{"formula": "tetragonal WGe₂ (tungsten digermanide)", "sg": "I4/mmm, no. 139", "case": "(001) facet, 8.3 Å thick film", "xc": "DFT (PBEsol)", "remark": "doubtful: it includes the strain energy of another functional's geometry", "specific surface energy [J/m2]": 1.76}